Calculated properties

monoclinic BeSi34B2C36 in Cm, #8 by r2SCAN → formation energy -0.23 eV per atom
trigonal Li2Mg3Al2Te2Se5 in P-3m1, #164 by r2SCAN → formation energy -1.09 eV per atom